Within GGA-PBEsol, Li2SiSe3 in Imm2, #44 is found to have a directional harmonic mean hole mass ⟨1/mh*⟩⁻¹ of 0.824 m_e.

SnHgTeSe in Cm, #8 was studied in r²SCAN, where its directional harmonic mean hole mass ⟨1/mh*⟩⁻¹ equals 0.613 m_e.

AuGaSe2 in P42/m, #84 was studied in r²SCAN, where its directional harmonic mean hole mass ⟨1/mh*⟩⁻¹ equals 0.760 m_e, its Hill shear modulus equals 6.20 GPa, its Hill-averaged Young's modulus equals 15.44 GPa, its C11 equals 15.20 GPa and its C12 equals 0.97 GPa.

Within GGA-PBEsol, NaHBrI in Pm, #6 (remark: doubtful) is found to have a directional harmonic mean hole mass ⟨1/mh*⟩⁻¹ of 1.015 m_e.

In2GaAlSb2P2 in P1, #1 was studied in GGA-PBEsol, where its directional harmonic mean hole mass ⟨1/mh*⟩⁻¹ equals 0.106 m_e, its Hill shear modulus equals 31.46 GPa, its Hill-averaged Young's modulus equals 80.34 GPa, its frequency of the highest optical mode at Γ in the computed cell equals 411.3 cm^-1, its energy relative to the composition-weighted average of In2GaAlP4 and In2GaAlSb4 in their I-4 forms equals 25.08 meV atom⁻¹ and its isotropic Poisson ratio (VRH) equals 0.277.

NaMg4SbBi2 in P4/mmm was studied in HLE17, where its directional harmonic mean hole mass ⟨1/mh*⟩⁻¹ equals 0.341 m_e.

Within GGA-PBEsol, GaAlB2N4 in Amm2, #38 is found to have a directional harmonic mean hole mass ⟨1/mh*⟩⁻¹ of 0.618 m_e, a Hill shear modulus of 179.3 GPa, a Hill-averaged Young's modulus of 439.4 GPa, an isotropic Poisson ratio (VRH) of 0.225 and an empirical Vickers hardness estimate of 27.07 GPa.

Within r²SCAN, InAl4P3As2 in Imm2, #44 is found to have a directional harmonic mean hole mass ⟨1/mh*⟩⁻¹ of 0.326 m_e.

Ga5P2AsBi2 in C2, #5 was studied in r²SCAN (remark: doubtful: the gap is so narrow that the bands may be inverted), where its directional harmonic mean hole mass ⟨1/mh*⟩⁻¹ equals 0.048 m_e.

Within GGA-PBEsol, Sn2AuI7 in P-1, #2 (remark: doubtful) is found to have a directional harmonic mean hole mass ⟨1/mh*⟩⁻¹ of 0.542 m_e.

MgCd3S3Se in Cm, #8 was studied in GGA-PBEsol, where its directional harmonic mean hole mass ⟨1/mh*⟩⁻¹ equals 0.333 m_e, its Hill shear modulus equals 16.91 GPa, its Hill-averaged Young's modulus equals 46.20 GPa, its isotropic Poisson ratio (VRH) equals 0.366, its aggregate compressional wave velocity VP equals 4.232 km/s and its polycrystalline shear wave velocity equals 1.947 km/s.

Within r2SCAN+D3(BJ), Ga2In2Te5Se in Cm, #8 (remark: doubtful) is found to have a directional harmonic mean hole mass ⟨1/mh*⟩⁻¹ of 0.602 m_e.